Computed values

crystal	space group	theory	remark	result	experimental value
Mg3PtIn	C2/m	DFT-r2SCAN	-	color coordinate L* 84; CIELAB a* 0.00; colour coordinate b* -2; colour coordinate C* (CIELAB) 2	-
Ti4GeSiC2	P-6m2	DFT-r2SCAN	-	Im ε_inter at ħω = 0.5 eV 32; Im ε_inter at ħω = 0.75 eV 23; Im ε_inter at ħω = 1 eV 22; Im ε_inter at ħω = 1.25 eV 21; Im ε_inter at ħω = 1.5 eV 19; Im ε_inter at ħω = 2 eV 18	-
MgCr3(SO4)6	P1	r2SCAN+U	-	density-of-states mass of conduction electrons 8.0 mₑ; conduction band effective density of states N_c at 300 K 5.7e+20 cm^-3; energy difference from the first conduction band to the next with the same spin 2.48 eV; energy separation to the opposite-spin conduction band minimum 2.81 eV; hole eff. mass 7.0 mₑ; valence band DOS mass 3.7 mₑ	-
Sc4PtAl	F-43m	DFT-r2SCAN	-	compression modulus 84 GPa	-
C5H7N11O6	P-1	r2SCAN+rVV10	-	number of 2p electrons per carbon atom in filled states 2.3; occupied C 2p band centre relative to the VBM -5.45 eV; number of 1s electrons per hydrogen atom in filled states 0.5; occupied H 1s band centre relative to the VBM -7.60 eV; number of 2p electrons per oxygen atom in filled states 4.4; occupied O 2p band centre relative to the VBM -3.64 eV	-
C16H10CdN4O4S2	P-1	r2SCAN+rVV10	-	avg. Bader charge (Cd) 1.37 e; avg. Bader charge (C) 0.38 e; avg. Bader charge (O) -1.26 e; avg. Bader charge (N) -1.31 e; avg. Bader charge (H) 0.24 e; avg. Bader charge (S) 0.22 e	-
Zr2Co3Ga5	Ibam	DFT-r2SCAN	-	enthalpy of formation -0.40 eV per atom	-
LaScO3	R-3c	DFT-r2SCAN	-	density ρ 5.79 g/cm³	LaScO3 (perovskite, Pnma): density = 5.786 g/cm³ (from unit-cell volume)
ordered Hf0.5Ti1.5Pd	P4mm	DFT-r2SCAN	metallic, and in good metals electrons carry most of the heat	electronic part of the thermal conductivity at 300 K derived from the electrical resistivity via the W–F law 34 W/m-K; Pugh's ratio B/G 2.57; longitudinal wave velocity 5.07 km/s; shear sound velocity 2.57 km/s; mean acoustic wave velocity 2.88 km/s; θ_D 334 K; glass limit of κ_lat 0.87 W/m-K	-
RbCrO3Cl	P21/c	DFT-r2SCAN	-	non-SOC r2SCAN band gap 3.13 eV	-
Ta2Mn3Co	R-3m	DFT-r2SCAN	-	color coordinate L* 81; CIELAB a* 1; colour coordinate b* 3; colour coordinate C* (CIELAB) 3	-
Hf5Sn3N	P6_3/mcm	DFT-r2SCAN	-	avg. Bader charge (Hf) 1.32 e; avg. Bader charge (Sn) -1.56 e; avg. Bader charge (N) -1.89 e	-